Calculated properties

Within r²SCAN+SOC, Sc₂CuSe₄ in I4₁/amd is found to have a DOS within ~0.4 eV of EF of 0.500 states/eV per atom.